Computed values

[a dielectric-dependent hybrid with spin–orbit coupling] β-AlIn0.25Ga0.75O3/β-Al1.5In0.25Ga0.25O3 on β-Al1.25Ga0.75O3(001): electron barrier from β-AlIn0.25Ga0.75O3 into β-Al1.5In0.25Ga0.25O3 = 0.398 eV, calculated band gap of β-AlIn0.25Ga0.75O3 = 5.86 eV, calculated band gap of β-Al1.5In0.25Ga0.25O3 = 6.40 eV
[r²SCAN+rVV10] PtSn2(111) (Fm-3m)/Ir(111) (Fm-3m) junction: work per unit area to separate the interface into two free surfaces = 2.72 J m-2, minimum distance across the interface d_min = 2.69 Å, contact potential difference Φ(PtSn2) − Φ(Ir) = -1.34 eV
[r²SCAN+rVV10] NbSe2(0001) (P63/mmc)/Cu2SnTe3(010) (Imm2) junction: work per unit area to separate the interface into two free surfaces = 0.336 J m-2, minimum distance across the interface d_min = 2.55 Å, contact potential difference Φ(NbSe2) − Φ(Cu2SnTe3) = 1.25 eV
[r²SCAN+rVV10 with HSE06 band edges] CaMg2N2(0001) (P-3m1) grown on AgBr(111) (Fm-3m): hole barrier from CaMg2N2 into AgBr = 1.12 eV, electron barrier from AgBr into CaMg2N2 = 2.48 eV
[r²SCAN+rVV10] Pnma NiGe(101) on R-3m Ba2NF(0001): minimum distance across the interface d_min = 2.01 Å, interfacial dipole = 1.93 eV
[r²SCAN+rVV10] CaMoO4(001) (I41/a)/CaO(100) (Fm-3m) junction: work per unit area to separate the interface into two free surfaces = 0.511 J m-2, minimum distance across the interface d_min = 2.31 Å, interfacial dipole = 1.06 eV
[r²SCAN+rVV10 with HSE06 band edges] F-43m ZnTe(100) on P4/nmm BiOF(001): hole barrier from ZnTe into BiOF = 3.40 eV, electron barrier from BiOF into ZnTe = 1.23 eV
[r²SCAN+rVV10] Ag(100) (Fm-3m)/FeRh(100) (Pm-3m) junction, coincidence cell 3: work per unit area to separate the interface into two free surfaces = 3.36 J m-2, minimum distance across the interface d_min = 2.84 Å, contact potential difference Φ(Ag) − Φ(FeRh) = -0.111 eV
[r²SCAN+rVV10 with HSE06 band edges] InGaSb2(100) (P-4m2) [zincblende (110)] grown on MoSe2(0001) (P63/mmc): hole barrier from InGaSb2 into MoSe2 = 0.734 eV
[r²SCAN+rVV10] BN(110) (F-43m)/Ge2ON2(110) (Cmc21) junction: work per unit area to separate the interface into two free surfaces = 0.662 J m-2, minimum distance across the interface d_min = 1.45 Å, interfacial dipole = 0.110 eV
[r²SCAN+rVV10] Sn(100) on Sr2TiO4(001) (K2NiF4 structure): interlayer distance at the interface = 2.91 Å
[r²SCAN+rVV10] CuPd(110) on Sr2TiO4(001) (K2NiF4 structure) (remark: this method failed a lab check: a work of adhesion's change between two substrates): reversible work per unit area to separate the interface into two free surfaces = 1.08 J m-2, metal–substrate work of adhesion W_a (not exceeding 2σ_metal) = 1.08 J m-2, wetting angle θ = 116 degrees
[a dielectric-dependent hybrid with spin–orbit coupling] β-In0.5Ga1.5O3/β-Al0.25In0.25Ga1.5O3 on β-Al0.25In0.25Ga1.5O3(001) (remark: this method failed a lab check: barrier for holes): hole barrier from β-In0.5Ga1.5O3 into β-Al0.25In0.25Ga1.5O3 = 0.0574 eV
[HSE06 with r²SCAN's spin-orbit shift] CaFI/MoSTe vdW heterojunction: calculated band gap of MoSTe = 1.49 eV, calculated band gap of CaFI = 5.25 eV
[r²SCAN+rVV10] RuAl(110) in contact with HfO2(110) (polar orthorhombic hafnia type) (remark: this method failed a lab check: a work of adhesion's change between two substrates): reversible work per unit area to separate the interface into two free surfaces = 1.86 J m-2, metal–substrate work of adhesion W_a (not exceeding 2σ_metal) = 1.86 J m-2, wetting angle θ = 108 degrees
[r²SCAN+rVV10 with HSE06 band edges] YSi2(10-11) (P6/mmm)/ZrO2(100) (Pca21) contact (remark: this method failed a lab check: a barrier's change between two metals on one substrate): n-type Schottky barrier height = 1.16 eV, p-type Schottky barrier height = 4.34 eV
[HSE06 with spin–orbit coupling] GaN/In0.3125Al0.25Ga0.4375N on In0.3125Al0.25Ga0.4375N(10−10) (remark: this method failed a lab check: barrier for holes): hole barrier from GaN into In0.3125Al0.25Ga0.4375N = 0.162 eV
[r²SCAN] thortveitite (Sc2Si2O7) (space group C2/m): calculated density = 3.39 g/cm3, energy above the lowest-energy combination of other phases = -31 meV atom⁻¹, atomisation energy per atom = 6.83 eV atom⁻¹ [expt.: density 3.39 g/cm³]
[r²SCAN+rVV10 with HSE06 band edges] Ta(110) on Sr-ended SrZrO3(101) (orthorhombic perovskite structure): n-type Schottky barrier height = 0.634 eV
[r²SCAN+rVV10 with HSE06 band edges] MoP(0001) (P-6m2)/InSe(0001) (P-6m2) contact (remark: this method failed a lab check: a barrier's change between two metals on one substrate): n-type Schottky barrier height = 0.649 eV, p-type Schottky barrier height = 0.453 eV
[r²SCAN+rVV10] Hf2Ge(211) (I4/mcm)/RbDyS2(0001) (R-3m) junction: minimum distance across the interface d_min = 3.78 Å, interfacial dipole = 2.38 eV
[r²SCAN+rVV10] C2/c SnNb2O6(100) on I-42d CuInSe2(101): work per unit area to separate the interface into two free surfaces = 0.316 J m-2, minimum distance across the interface d_min = 2.57 Å, interfacial dipole = -0.602 eV
[r²SCAN] MgTi on an a-Al2O3 substrate (remark: a learned potential made the glass): workfunction of the detached gate metal = 3.40 eV, rigid work of separation = 1.74 J m-2
[r²SCAN+rVV10 with HSE06 band edges] Ag(110) (Fm-3m)/La2TiO5(001) (Pnma) contact, coincidence cell 2 (remark: this method failed a lab check: a barrier's change between two metals on one substrate): n-type Schottky barrier height = 1.49 eV, p-type Schottky barrier height = 3.61 eV
[r²SCAN] PtZr on an a-HfO2 substrate (remark: a learned potential made the glass; this method failed a lab check: effective work function on HfO₂): Φ_m,eff = 3.65 eV
[r²SCAN+rVV10] Zr(10-11) (P63/mmc)/NbB(010) (Cmcm) junction, coincidence cell 2: work per unit area to separate the interface into two free surfaces = 4.50 J m-2, minimum distance across the interface d_min = 2.73 Å, contact potential difference Φ(Zr) − Φ(NbB) = -0.240 eV
[r²SCAN] Rb2Se2O7 (space group C2/c): calculated density = 3.66 g/cm3, energy above the lowest-energy combination of other phases = -30 meV atom⁻¹, atomisation energy per atom = 3.61 eV atom⁻¹
[r²SCAN+rVV10 with HSE06 band edges] C2/m TaSb2(001) on Pna21 MgGeN2(010) (remark: this method failed a lab check: a barrier's change between two metals on one substrate): n-type Schottky barrier height = 1.61 eV, p-type Schottky barrier height = 2.56 eV
[r²SCAN+rVV10] P-3m1 ZrS2(0001) on I4/mmm OsAl2(101), fit 3: work per unit area to separate the interface into two free surfaces = 0.958 J m-2, minimum distance across the interface d_min = 2.23 Å, interfacial dipole = 1.17 eV
[r²SCAN+rVV10] PdF4(110) (Fdd2)/CuInSe2(101) (I-42d) junction: work per unit area to separate the interface into two free surfaces = 1.89 J m-2, minimum distance across the interface d_min = 2.12 Å, interfacial dipole = 3.98 eV
[r²SCAN+rVV10 with HSE06 band edges] P42/mnm MnF2(100) on F-43m GaAs(110): hole barrier from MnF2 into GaAs = -1.90 eV, electron barrier from GaAs into MnF2 = 1.61 eV
[HSE06 with spin–orbit coupling] In0.5625Al0.4375As0.3125P0.6875/InxGa1−xAs (x = 0.625) on a (001) InP substrate: electron barrier from In0.5625Al0.4375As0.3125P0.6875 into In0.625Ga0.375As = -0.804 eV, hole barrier from In0.5625Al0.4375As0.3125P0.6875 into In0.625Ga0.375As = -0.461 eV, calculated band gap of In0.5625Al0.4375As0.3125P0.6875 = 1.80 eV, calculated band gap of In0.625Ga0.375As = 0.536 eV